We ran r2SCAN on Sr3Pd4Ga4 (I-43m, no. 217) and found that its absorptive part of the interband relative permittivity at 3 eV is 7.1 and its absorptive part of the interband relative permittivity at 5 eV is 5.9.

We ran r2SCAN on CaLaRhGe2 (C2/m, no. 12) and found that its absorptive part of the interband relative permittivity at 0.5 eV is 40, its absorptive part of the interband relative permittivity at 0.75 eV is 32, its absorptive part of the interband relative permittivity at 1 eV is 24, its absorptive part of the interband relative permittivity at 1.25 eV is 18, its absorptive part of the interband relative permittivity at 1.5 eV is 18 and its absorptive part of the interband relative permittivity at 2 eV is 14.

When Ni6Ge2B (P-62m, no. 189) is calculated with r2SCAN, the absorptive part of the interband relative permittivity at 3 eV is 13 and the absorptive part of the interband relative permittivity at 5 eV is 9.6.

We ran r2SCAN on TiAl (Pnma, no. 62) and found that its absorptive part of the interband relative permittivity at 3 eV is 14 and its absorptive part of the interband relative permittivity at 5 eV is 7.8.

When Mg3PdCu2In3 (P-62m, no. 189) is calculated with r2SCAN, the absorptive part of the interband relative permittivity at 0.5 eV is 140, the absorptive part of the interband relative permittivity at 0.75 eV is 96, the absorptive part of the interband relative permittivity at 1 eV is 53, the absorptive part of the interband relative permittivity at 1.25 eV is 32, the absorptive part of the interband relative permittivity at 1.5 eV is 20 and the absorptive part of the interband relative permittivity at 2 eV is 22.

When Ti2IrCu (Fm-3m) is calculated with r2SCAN, the absorptive part of the interband relative permittivity at 3 eV is 12 and the absorptive part of the interband relative permittivity at 5 eV is 15.

When MgNbNi2 (P4/mmm) is calculated with r2SCAN, the absorptive part of the interband relative permittivity at 3 eV is 16 and the absorptive part of the interband relative permittivity at 5 eV is 11.

We ran r2SCAN on Y3Mg2RhIr2In (Amm2, no. 38) and found that its absorptive part of the interband relative permittivity at 3 eV is 14 and its absorptive part of the interband relative permittivity at 5 eV is 6.3.

When Ti2Pd9Sb (P4/mmm, no. 123) is calculated with r2SCAN, the absorptive part of the interband relative permittivity at 0.5 eV is 33, the absorptive part of the interband relative permittivity at 0.75 eV is 54, the absorptive part of the interband relative permittivity at 1 eV is 47, the absorptive part of the interband relative permittivity at 1.25 eV is 44, the absorptive part of the interband relative permittivity at 1.5 eV is 40 and the absorptive part of the interband relative permittivity at 2 eV is 43.

When ScMgRhAu (F-43m, no. 216) is calculated with r2SCAN, the absorptive part of the interband relative permittivity at 0.5 eV is 75, the absorptive part of the interband relative permittivity at 0.75 eV is 25, the absorptive part of the interband relative permittivity at 1 eV is 9.1, the absorptive part of the interband relative permittivity at 1.25 eV is 6.4, the absorptive part of the interband relative permittivity at 1.5 eV is 7.4 and the absorptive part of the interband relative permittivity at 2 eV is 5.9.

We ran r2SCAN on LaIrCu4 (Cmmm, no. 65) and found that its absorptive part of the interband relative permittivity at 0.5 eV is 53, its absorptive part of the interband relative permittivity at 0.75 eV is 62, its absorptive part of the interband relative permittivity at 1 eV is 26, its absorptive part of the interband relative permittivity at 1.25 eV is 22, its absorptive part of the interband relative permittivity at 1.5 eV is 31 and its absorptive part of the interband relative permittivity at 2 eV is 30.

When Sc3MgIn4 (I4/mmm, no. 139) is calculated with r2SCAN, the absorptive part of the interband relative permittivity at 3 eV is 15 and the absorptive part of the interband relative permittivity at 5 eV is 9.0.

When Pd9InSn2 (P4/mmm) is calculated with r2SCAN, the absorptive part of the interband relative permittivity at 3 eV is 11 and the absorptive part of the interband relative permittivity at 5 eV is 5.1.

When La2Ir5P3 (Ibam, no. 72) is calculated with r2SCAN, the absorptive part of the interband relative permittivity at 0.5 eV is 68, the absorptive part of the interband relative permittivity at 0.75 eV is 43, the absorptive part of the interband relative permittivity at 1 eV is 30, the absorptive part of the interband relative permittivity at 1.25 eV is 26, the absorptive part of the interband relative permittivity at 1.5 eV is 23 and the absorptive part of the interband relative permittivity at 2 eV is 18.

We ran r2SCAN on Zr5GeBi2 (Pbam, no. 55) and found that its absorptive part of the interband relative permittivity at 0.5 eV is 47, its absorptive part of the interband relative permittivity at 0.75 eV is 40, its absorptive part of the interband relative permittivity at 1 eV is 35, its absorptive part of the interband relative permittivity at 1.25 eV is 29, its absorptive part of the interband relative permittivity at 1.5 eV is 23 and its absorptive part of the interband relative permittivity at 2 eV is 19.

When Ca2Pd4GaGe3 (P-4m2) is calculated with r2SCAN, the absorptive part of the interband relative permittivity at 0.5 eV is 82, the absorptive part of the interband relative permittivity at 0.75 eV is 54, the absorptive part of the interband relative permittivity at 1 eV is 30, the absorptive part of the interband relative permittivity at 1.25 eV is 24, the absorptive part of the interband relative permittivity at 1.5 eV is 18 and the absorptive part of the interband relative permittivity at 2 eV is 11.

When CsKCd2BiSb (P3m1, no. 156) is calculated with r2SCAN+rVV10, the absorptive part of the interband relative permittivity at 3 eV is 13 and the absorptive part of the interband relative permittivity at 5 eV is 3.5.

When YCr2Si2C (P4/mmm) is calculated with r2SCAN, the absorptive part of the interband relative permittivity at 3 eV is 14 and the absorptive part of the interband relative permittivity at 5 eV is 11.

We ran r2SCAN on Pa7Tl (Fm-3m, no. 225) and found that its absorptive part of the interband relative permittivity at 0.5 eV is 210, its absorptive part of the interband relative permittivity at 0.75 eV is 78, its absorptive part of the interband relative permittivity at 1 eV is 52, its absorptive part of the interband relative permittivity at 1.25 eV is 47, its absorptive part of the interband relative permittivity at 1.5 eV is 44 and its absorptive part of the interband relative permittivity at 2 eV is 35.

When Sc7Sb (Fm-3m, no. 225) is calculated with r2SCAN, the absorptive part of the interband relative permittivity at 3 eV is 7.3 and the absorptive part of the interband relative permittivity at 5 eV is 5.3.

We ran r2SCAN on CaPt4Ga2Al (R-3m, no. 166) and found that its absorptive part of the interband relative permittivity at 0.5 eV is 47, its absorptive part of the interband relative permittivity at 0.75 eV is 49, its absorptive part of the interband relative permittivity at 1 eV is 36, its absorptive part of the interband relative permittivity at 1.25 eV is 22, its absorptive part of the interband relative permittivity at 1.5 eV is 20 and its absorptive part of the interband relative permittivity at 2 eV is 15.

We ran r2SCAN on La4AgZn3 (P4/mmm) and found that its absorptive part of the interband relative permittivity at 3 eV is 7.7 and its absorptive part of the interband relative permittivity at 5 eV is 6.9.

We ran r2SCAN on V3Ir2Pt (P4/mmm, no. 123) and found that its absorptive part of the interband relative permittivity at 0.5 eV is 38, its absorptive part of the interband relative permittivity at 0.75 eV is 32, its absorptive part of the interband relative permittivity at 1 eV is 34, its absorptive part of the interband relative permittivity at 1.25 eV is 38, its absorptive part of the interband relative permittivity at 1.5 eV is 38 and its absorptive part of the interband relative permittivity at 2 eV is 37.

We ran r2SCAN on NbNi12Ge3 (P4/mmm, no. 123) and found that its absorptive part of the interband relative permittivity at 3 eV is 14 and its absorptive part of the interband relative permittivity at 5 eV is 9.1.